DFT results

hexagonal CeNi4B in P6/mmm / r2SCAN+rVV10 / density of electronic states g(E) within roughly 0.4 eV on either side of the Fermi level 1.110 states/eV per atom
tetragonal TaPd in P4/nmm, (100) surface, slab thickness = 4.9 Å / r2SCAN+SOC / electron work function 4.14 eV
trigonal Co7Ni2 in P-31m, (0001) surface, slab thickness = 12.0 Å / DFT (PBEsol) / net spin moment 1.45 μB per atom
spinel ZnGa2O4 / DD-r2SCANH / calculated widest gap in the density of states around E_F 5.645 eV / calculated ε(lowest unoccupied) − ε(highest occupied) 5.645 eV